Simulation summary

crystal; symmetry; method; result; experiment
OsO2; P42/mnm; r2SCAN meta-GGA; "N(EF) with SOC 0.32 per eV per atom; cohesion energy calculated with SO coupling 5.57 eV atom⁻¹"; cohesive energy 5.47 eV per atom (heats of formation)
Sc10In3Te3; P-62m; r2SCAN meta-GGA; N(EF) with SOC 0.49 per eV per atom; -
CdInSbSe; No. 160; r2SCAN+rVV10; N(EF) with SOC 0.002 per eV per atom; -
UN (uranium nitride); No. 166; r2SCAN meta-GGA; N(EF) with SOC 0.73 per eV per atom; -
Rh3Te8; No. 148; r2SCAN+rVV10; N(EF) with SOC 0.31 per eV per atom; -
BiAsSe; No. 62; r2SCAN+rVV10; N(EF) with SOC 0.03 per eV per atom; -
Pt8Al21; I41/a; r2SCAN meta-GGA; "N(EF) with SOC 0.20 per eV per atom; cohesion energy calculated with SO coupling 4.83 eV atom⁻¹"; -
AuCrTe4; No. 10; r2SCAN+rVV10; N(EF) with SOC 0.09 per eV per atom; -
Bi3CuO6; No. 36; r2SCAN meta-GGA; N(EF) with SOC 0.28 per eV per atom; -
BaEu2PtO5; No. 117; r2SCAN meta-GGA; N(EF) with SOC 0.61 per eV per atom; -
MnPtAsO6; C2/c; r2SCAN+U; N(EF) with SOC 0.05 per eV per atom; -
A15 Ta3Sn; -; r2SCAN meta-GGA; N(EF) with SOC 1.25 per eV per atom; -
Cu2Cr3SnS8; No. 166; r2SCAN meta-GGA; N(EF) with SOC 0.39 per eV per atom; -
SnV2O6; No. 12; r2SCAN meta-GGA; N(EF) with SOC 0.19 per eV per atom; -
Ge5Te6; No. 166; r2SCAN+rVV10; N(EF) with SOC 0.46 per eV per atom; -
Sc6OsTe2; No. 189; r2SCAN meta-GGA; N(EF) with SOC 0.84 per eV per atom; -